First-principles data

NaAuF₄ (sodium tetrafluoroaurate) [No. 140] was studied in DD-r²SCANH with spin-orbit coupling, where its calculated bandgap energy equals 7.0 eV.
CoGeF8 [Imm2] was studied in DFT-r2SCAN, where its mean atomic volume equals 11 A^3/atom.
cesium lanthanum bismuth selenide (Cs₂LaBiSe₄) [No. 166] was studied in HSE06+D3, where its calculated smallest valence-to-conduction band separation at the same k-point equals 2.05 eV, its volumetric mass density equals 5.81 g/cm3 and its energy above the convex hull of competing phases equals 5 meV per atom.
Within r²SCAN+rVV10, CaPb(CN₂)₂ [No. 166] is found to have a mean atomic volume of 16 A^3/atom.
LiAlTe₂ (lithium aluminum telluride) [No. 115] was studied in r²SCAN+rVV10, where its total magnetic moment per atom equals 0.0 Bohr magnetons per atom.
Ni₄CdIn intermetallic [No. 216] was studied in DFT-r2SCAN, where its maximum local magnetic moment equals 0.39 μ_B, its saturation magnetization equals 0.21 T, its abs(P(EF)) equals 43 % and its energy of the lowest non-ferromagnetic order relative to the ferromagnetic state equals 6 meV per magnetic atom.
silver manganese chloride (AgMnCl₄) [No. 148] was studied in r²SCAN+U, where its maximum local magnetic moment equals 3.92 μ_B, its saturation magnetization equals 0.32 T and its energy of the lowest non-ferromagnetic order relative to the ferromagnetic state equals 17.9 meV per magnetic atom.
LiN3 [C2/m] was studied in r²SCAN+rVV10, where its shear modulus μ equals 20 GPa and its elastic modulus equals 51 GPa.